Simulation summary

MoSe2, neutral antisite selenium on the molybdenum sublattice in a sheet, supercell of 36 atoms by HSE => calculated gap between the highest occupied and lowest unoccupied levels 0.695 eV
Mn2CoFe [F-43m], (110)-oriented surface, 4.0 Å thick layer by r2SCAN+rVV10 => max. atomic spin moment ms 4.021 μ_B